Computed values

Task: estimate the DFT (r2SCAN) result for Mo3TaW2 (P2/m).
Answer: formation energy -0.07 eV per atom

Task: estimate the SevenNet-l3i5 (machine-learned potential) result for PdTl2F6 (Fm-3m).
Answer: formation energy -1.67 eV per atom